Calculated properties

formula & case & method & remark & Arrhenius E$_{a}$ of the reaction from the adsorbed state at 250 °C [eV] & base-10 logarithm of the unimolecular rate constant from the adsorbed state in s⁻¹ at 250 °C & base-10 logarithm of the reverse rate coefficient in s⁻¹ at 250 °C & E$_{a}$ for desorption of the gaseous product (Arrhenius, 250 °C) [eV] & log10 of the desorption rate constant of the gaseous product in s⁻¹ at 250 °C & log10 of the reactive sticking probability at 250 °C \\
\hline
a-SiO$_{2}$ (4.1 OH/nm²) & reaction C8H11O2Si* + H2 → C8H12O2Si + H* at a full inhibitor layer of trimethoxy(phenyl)silane (bound by SiPh(OMe)3 + H* → SiC8H11O2* + CH4O; 2.1 per nm²), 1.45 nm² supercell, gas pressure 10 Pa & transition-state theory on ωB97M-V//r2SCAN+rVV10 & r2SCAN+rVV10 missed its lab check on layers' densities and losses; one patch of a glass that a learned potential made; the slab has a lower form & 2.70 & -16.9 & -1.3 & 0.74 & 11.7 & -29.3 \\